First-principles data

crystal, space group, system, functional, remark, result
NbYCd₂O₆, "Fm-3m, No. 225", -, r2SCAN0, -, calculated bandgap energy 1.62 eV
Sr2TiFeO6, Fm-3m, +3% uniaxial strain along [110], vdW-DF2, doubtful, total magnetic moment per atom 0.40 Bohr magnetons per atom